Computed values

RPBE//rev-vdW-DF2 predicts that the reaction CH3OH* → CH2OH* + H* on Ru(0001) precovered with 9.8 CO per nm² (1.02 nm² cell) (remark: any barrier to entering the layer is left out) has a transition-state energy relative to the gas-phase reactant of 1.46 eV.